SevenNet-l3i5 (machine-learned potential) predicts that CuInHfTiO$_{6}$ [R3] has a lowest ω$_{opt}$(Γ) (< 0 if imaginary) of 81.82 cm^-1.
PBE predicts that the Ni-Os compound Ni$_{3}$Os [I4/mmm] has a near-Fermi-level density of states (DOS, window half-width ≈ 0.2 eV) of 1.374 states/eV per atom and a ⟨v$_{F}$⟩ of 2.188 10⁵ m/s.
Measurements on Pt (Fm-3m) find a longitudinal speed of sound of 4.15 km/s, a transverse speed of sound of 1730 m/s (293 K) and a Debye temperature of 240 K (fcc). CHGNet 0.3.0 (machine-learned potential) predicts that Pt [Fm-3m] has an isotropic aggregate V$_{P}$ of 3.640 km/s, a S-wave velocity of the polycrystalline material of 1.153 km/s and a Debye temperature Θ$_{D}$ from the average sound velocity of 156.0 K.
LDA predicts that Ge$_{2}$ZrSiO$_{6}$ [P4/mmm] has a formation enthalpy of -2.21 eV per atom.
PBE predicts that CsRbMnCl4 [I4mm] (spins ferromagnetic) has an average volume per atom of 31.8 Å3/atom.
PBEsol predicts that InAlO3 [Imma] has a bulk modulus of 197 GPa.
r²SCAN predicts that the Eu-Ag-In compound Eu$_{6}$AgIn [P$\bar{6}$m2] has a formation enthalpy of -0.24 eV per atom.
PBE gives Ba$_{2}$ZnSO$_{6}$ [Fm$\bar{3}$m] (remark: doubtful: the cell is unstable against strain in DFT) an elastic tensor component C$_{11}$ of -1302 GPa, an elastic tensor component C$_{12}$ of 831.5 GPa and an elastic tensor component C$_{44}$ of 95.88 GPa.
PBE predicts that TaVN2 [P-6m2] (remark: doubtful) has a near-Fermi-level density of states (DOS, window half-width ≈ 0.2 eV) of 0.086 states/eV per atom.
PBEsol gives Ni4GeSi3 [Pm] (remark: doubtful: it includes the strain energy of another functional's geometry) a formation enthalpy of -0.52 eV per atom.
WC predicts that a 2D sheet of ordered GeS$_{0.5}$Se$_{0.5}$ (+4.8% equibiaxial in-plane strain) has a valence band maximum below the vacuum level of 5.19 eV.
MACE-MPA-0 (machine-learned potential) predicts that the W-Mo-Ni-Al compound WMoNi$_{3}$Al$_{7}$ [P312] has an average volume per atom of 14.0 Å3/atom.